Crystal; Space group; System; Method; Remark; Result
H-terminated Si(110) (one H per surface Si atom); -; "etch step (*Si)SiF3 + HCl(g) → *SiH + SiClF3(g) (HCl breaking the last Si-Si back bond; once the site has reacted with 2 HF), in-plane cell area of 1.25 nm²"; HSE06-D3(BJ)//r2SCAN+rVV10 with a ωB97M-V cluster correction; "r2SCAN+rVV10 missed its lab check on barriers; a lower path may exist"; "activation barrier (from the adsorbed state) 3.02 eV; transition-state energy (relative to the separated reactants) 2.83 eV"
InAlP₂; #115; Pt_Al; r2SCAN with HSE06 band edges; a charge may not be stable; highest stable charge 2 e
HfSiO4; I41/amd; Ti on Hf's site next to a vacancy of O, in its lowest form at each charge; DD-r2SCAN; not checked against measurements; "lowest principal value of the elastic dipole (positive if it expands the crystal) (charge 0) -18.7 eV; middle principal value of the elastic dipole (positive if it expands the crystal) (charge 0) -14.0 eV; highest principal value of the elastic dipole (positive if it expands the crystal) (charge 0) -13.5 eV"
aqueous cleavage of the Si-O bond of SiF-O at a corner of the cube Si8O12, whose other corners bear H (a cluster model of SiO2) by OH⁻; -; associative pathway, 3 additional explicit waters, etchant concentration 1 mol/L; r2SCAN-D4/SMD//B3LYP-D4; this method missed its lab check; "Gibbs energy of the reactant complex relative to the separated reactants (25 °C) 35.4 kJ/mol; Gibbs energy of the first transition state relative to the separated reactants (Si-O forms, 25 °C) 49.4 kJ/mol; Gibbs energy of the intermediate relative to the separated reactants (adduct, 25 °C) -28.7 kJ/mol; Gibbs energy of the second transition state relative to the separated reactants (Si-O breaks, 25 °C) 4.6 kJ/mol; Gibbs energy of the product complex relative to the separated reactants (25 °C) -38.8 kJ/mol"
HfO₂ (amorphous, surface OH: 6.7 nm⁻²); -; band of the O-H stretch of OH bonded to two Hf (2 modes per cell) at the reacting site after the step O-H* + O-HfCl3* → (O)2HfCl2* + HCl (earlier: HfCl4 binds at O-H and loses Cl as HCl), simulation cell of 1.2 nm²; rev-vdW-DF2; "such values missed their lab check in r2SCAN+rVV10; one small patch, and a learned potential made the glass; the product may have lower forms"; harmonic wavenumber (intensity-weighted mean) 3653 cm-1
Al atom replacing Si at the coincident-lattice interface between tetragonal MoSi₂(110) and the (0001) face of Ti; -; most stable solute site, one solute atom every 0.71 nm², 4:9 match of surface cells, rotated 0.1°, Ti strained 2.8% and 2.5% in-plane; r²SCAN; "an idealized interface, with no sites tried inside the Ti; a lower structure may exist"; "shortest Al-Si distance from the solute 2.61 Å; shortest Al-Mo distance from the solute 2.61 Å; Bader charge of the Al solute 1.96 e; Voronoi volume of the Al solute 13.6 Å³"
gas-phase ion-pair formation e⁻ + BCl2(OPh) → BCl2⁺ + OPh⁻ + e⁻; -; -; CCSD(T)//ωB97X-D3(BJ); not checked against measurements; thermochemical threshold energy at 0 K 10.07 eV
decomposition of adsorbed CH₃CH(C)NCHCNC(CH)CH₂ to adsorbed CH₃CH(C)NCHCNCCH₂ and adsorbed CH on the Ni(111) surface; -; -; r2SCAN+rVV10//rev-vdW-DF2; the same calculation in rev-vdW-DF2 missed its lab check; activation barrier from the adsorbed reactant 0.48 eV
amorphous Ga-Zn mixed oxide with a molar Ga-to-Zn ratio of 5:1; -; "O atom (bonded to 3 Ga; 2.40 Å from the defect) at an O vacancy (charge +2; the missing O was bonded to 3 Ga; nearest metals Ga at 1.9 Å, Ga at 2.6 Å, Ga at 2.8 Å, Ga at 3.0 Å and Ga at 3.0 Å)"; LAK on r2SCAN geometries; "such values missed their lab check; a learned potential made the glass; includes a lasting rearrangement of the glass"; quadrupole coupling C_Q of ¹⁷O 3.58 MHz
OH/H-terminated GaN(101̄0) (OH on every top Ga, H on every top N) with 8.1 HCl nm⁻² adsorbed; -; removal of one surface atom as GaCl3(g), cell area 0.99 nm²; HSE06//r2SCAN+rVV10; "not checked against measurements; a rebuilt layer, which a real surface needn't reach; an upper bound"; removal energy (at the easiest site found, with any ligands taken from the surface) 0.99 eV
clean, dimerized Si₀.₅Ge₀.₅(100) with p(2x2) dimer buckling; -; intact adsorbed TaCl5, at a coverage of 0.82/nm²; r2SCAN on r2SCAN+rVV10 geometries; "one random arrangement of the alloy; partly dissociated, with a bond stretched by over 18%"; shift of the vacuum level by the adsorbate (relative to the adsorbate-free surface) 0.07 eV
GaAl₇N₈; #8; Crᵢ, alloy with an ordered atomic arrangement; r2SCAN with HSE06 band edges; "a lower state may be missing; less sure for a partly filled d or f shell; a charge may not be stable; the host's gap may be too narrow"; "transition level above valence band (0/-2) 5.09 eV; transition level below conduction band (0/-2) 0.14 eV"
[Te(H₂PO₄)(OH)₃] (solvent: water); -; "seesaw, singlet, ligand bound by 1 phosphoryl O, protonated at phosphoryl O ×2; ligand, in any protonation state: phosphate"; B3LYP-D4/C-PCM with no outer waters; -; "bond length from Te to the ligand's phosphoryl O 2.201 Å; shortest bond length from Te to hydroxide 1.970 Å; longest bond length from Te to hydroxide 1.999 Å"
uncovered (110) face of tungsten; -; band of the symmetric N-C stretch of CH3 bonded to N (one mode per cell) at the reacting site after the step SiMe3(NMe2) → SiMe3* + NMe2*, simulation cell of 1.1 nm²; rev-vdW-DF2; "not checked against measurements; the product may have lower forms"; infrared intensity (per cell, field normal to the surface) 5.6 km/mol
polar orthorhombic (Pca21) ZrO2 with Sc on 6.25% of the cation sites and V on 6.25% of the cation sites; -; stress-free, one quasi-random Zr28Sc2V2O64 cell, uniform polarization reversal with oxygen crossing the cation planes, through Pbcm; HSE06 on r2SCAN+rVV10 geometries; -; calculated band gap (at the transition state) 3.28 eV
intermediate in the aqueous cleavage of the Si-H bond of SiH(SiH3)F-H (a cluster model of silicon) by HF2⁻; -; "3 further explicit waters, etchant at 1 mol/L, associative path; at this point: adduct"; ωB97M-V/SMD//B3LYP-D4; -; "Si-H Wiberg bond order (bond to the leaving group) 0.90; intrinsic atomic orbital charge on the central Si 0.94 e; intrinsic atomic orbital charge on the leaving H -0.20 e"
corundum (Al₂O₃); -; (Zr_Al + La_Al) complex, charge 0, spin 1/2, about C3 symmetry, nucleus: La with 9 O at 2.15 to 2.95 Å, part of the defect, 3.04 Å from the atom with the most spin; PBEsol on HSE06 geometries; -; net spin on the atom (in its Voronoi cell) 0.133 electrons
O interstitial near the amorphous HfO₂/amorphous InGaZnO₄ interface; -; 4.5 Å deep in the amorphous InGaZnO₄ measured from interface #2, number of bonds: 2 to O for charge +2 e, 1 to In and 2 to Zn for charge -2 e; HSE; "one site in one model; shallow levels aren't counted; the defect moves or rebonds away from this site; its depth differs with its charge"; "stable charge with the Fermi level at the VBM of amorphous InGaZnO4 2 e; stable charge with the Fermi level at the CBM of amorphous InGaZnO4 -2 e"
diamond (C); -; (Si_C + Be_C) complex, charge -1, spin 1/2, about C3v symmetry, nucleus: Si with 3 C at 1.75 Å and 1 Be at 1.86 Å, part of the defect and with the most spin; HSE; the isotropic part lacks core polarization; "principal ²⁹Si hyperfine value (smallest in size) -534 MHz; principal ²⁹Si hyperfine value (middle in size) -534 MHz; principal ²⁹Si hyperfine value (largest in size) -717 MHz"
α-cristobalite SiO₂(101) at a hydroxyl coverage of 4.9 nm⁻² (one OH per silanol Si); -; "reaction O-Sc(C5H5)2* + H2O → O-Sc(C5H5)(OH)* + CpH (co-reactant's ligand exchange; following O-H* + ScCp3 → O-Sc(C5H5)2* + CpH; the grafted Sc is bonded to one O and one OH of the surface), simulation cell of area 1.63 nm²"; rev-vdW-DF2//r2SCAN+rVV10; "r2SCAN+rVV10 missed its lab check on barriers; the path ends above the lowest product, and the step's own rise may be far lower"; overall barrier (largest rise from any state to a later one, desorption included) 1.28 eV
CH₃C(C)(CH₂)NH₂* on Pt(111); -; -; rev-vdW-DF2; this method missed its lab check; formation energy (against CH4(g), NH3(g) and H2(g)) 3.17 eV
shorted metal-ferroelectric-metal structure of Pca2_1 HfO₂(001) with Ti-terminated TiN(111) as top and bottom electrodes; -; 8 cation planes thick, rock-salt TiN strained to fit the film, abrupt single-domain model, polarization counted from cubic fluorite, with 1/2 O removed for each outermost cation at its top interface; r2SCAN+rVV10; not checked against measurements; "energy difference between the polarities (polarized up minus down) -0.06 J/m²; voltage on the top electrode that makes both polarities equally stable (to first order) 0.06 V"
beta-Ga₂O₃; -; (Zr_Ga + Li_Ga) complex, charge 0, spin 1/2, on the Ga site with 4 O at a mean 1.84 Å and the Ga site with 6 O at a mean 2.00 Å, about C1 symmetry, nucleus: Zr with 6 O at 1.92 to 2.29 Å, part of the defect, 4.48 Å from the atom with the most spin; HSE; the isotropic part lacks core polarization; axial ⁹¹Zr hyperfine coupling b (A∥ = a + 2b) -0.15 MHz
decomposition of adsorbed SiF₂N(CH₃)₂ to adsorbed SiFN(CH₃)₂ and adsorbed F on silicon-terminated HfSi(210) (indexed with b < c < a); -; -; rev-vdW-DF2; -; "Si-F distance in the transition state (breaking bond) 2.35 Å; magnitude of the transition state's imaginary frequency (rigid slab) 167 cm-1; net Bader charge on the adsorbate in the transition state -0.90 e; zero-point correction to the forward barrier -0.03 eV"
amorphous In-Ga-Zn oxide (In:Ga:Zn = 5:1:6); -; "O atom (bonded to 1 In, 1 Ga and 2 Zn; 2.99 Å from the defect) at an O vacancy (charge +2; the missing O was bonded to 1 In, 1 Ga and 2 Zn; nearest metals Zn at 1.9 Å, Zn at 2.2 Å, Ga at 2.4 Å, In at 2.6 Å and Zn at 3.1 Å)"; LAK on r2SCAN geometries; "such values missed their lab check; a learned potential made the glass"; quadrupole coupling C_Q of ¹⁷O -1.81 MHz
CH₃CH₂I* dissociation to CH₃CHI* and H* on Ir(111) with 1.9 preadsorbed methylcyclopentadienyl groups per nm²; -; A = 1.61 nm²; r2SCAN+rVV10//rev-vdW-DF2; "the same calculation in rev-vdW-DF2 missed its lab check on clean surfaces' barriers; the barrier may be too high, as the path starts above the reactants' lowest state; any barrier to entering the layer is left out"; energy of the transition state relative to the gas-phase reactant -0.15 eV
HfZrO₄; #7; (F_O + Al_Zr) complex, polar orthorhombic phase, Hf and Zr in alternate (001) planes, charge -1, spin 1/2, on the O site with 1 Hf and 2 Zr at a mean 2.11 Å, about C1 symmetry, nucleus: O with 2 Zr at 2.11 to 2.31 Å and 2 Hf at 2.13 to 2.18 Å, 2.31 Å from the atom with the most spin; HSE; -; "isotropic ¹⁷O hyperfine coupling a -8.71 MHz; axial ¹⁷O hyperfine coupling b (A∥ = a + 2b) -6.13 MHz; quadrupole coupling eQVzz/h of ¹⁷O -1.05 MHz; field-gradient asymmetry η 0.88; net spin on the atom (in its Voronoi cell) 0.079 electrons; net s spin on the atom (in its PAW sphere) 0.001 electrons"
pristine GaAs(110); -; etch step PF3(g) → F (on 1 Ga) + PF2 (on 1 As) (PF3 breaking its P-F bond), in-plane cell area of 1.35 nm²; HSE06-D3(BJ)//r2SCAN+rVV10; not checked against measurements; "adsorption energy before reaction (negative if bound) -0.57 eV; reaction energy (from the separated reactants to the product) -0.13 eV"
zinc-blende BP; -; Ba_B; r²SCAN; this charge state isn't settled; "distance from the Ba atom to its nearest neighbour, P (charge +2) 2.53 Å; displacement of the Ba atom from the lattice site (charge +2) 0.55 Å"
β-Si3N4(0001) with 6.0 NH2 and 6.0 NH per nm²; -; band of the rock of NH2 bonded to Si (3 modes per cell) at the reacting site before the step N-H* + RuCp2 → N-Ru(C5H5)* + CpH, 1.5 nm² cell; rev-vdW-DF2; such values missed their lab check in r2SCAN+rVV10; harmonic wavenumber (intensity-weighted mean) 862 cm-1
fourth transition state in the aqueous cleavage of the Ge-O bond of GeF3-OSi(OH)3 (a cluster model of a silicate of Ge) by HF with H3O⁺; -; "3 further explicit waters, etchant at 1 mol/L, its parts already together, associative path; at this point: H transfer"; ωB97M-V/SMD//B3LYP-D4; -; "Ge-O Wiberg bond order (bond to the leaving group) 0.38; intrinsic atomic orbital charge on the central Ge 1.87 e; intrinsic atomic orbital charge on the leaving O -0.82 e"
monoclinic ZrO2; P21/c; La on Zr's site, net spin 2 μB at charge +1 and 1 μB at charge 0; r²SCAN; "the same atoms are lower as another defect; one charge would lose its carrier to a band; such energies were too low in their lab check"; vertical emission energy if radiative (electron capture at charge +1) 3.32 eV